DFT results

Q: What does r2SCAN give for Co3CuN [Pm-3m]?
A: The bulk modulus is 213 GPa.

Q: What does PBEsol give for rhombohedral CrRbSe2 [#166]?
A: The bulk modulus is 49 GPa.

Task: estimate the r2SCAN result for monoclinic IrNa4S4 [#12] (remark: not the ground state).
Answer: bulk modulus 30 GPa

Task: estimate the SevenNet-0 (machine-learned potential) result for Au2HgSiSTe3 [Cm].
Answer: bulk modulus 21 GPa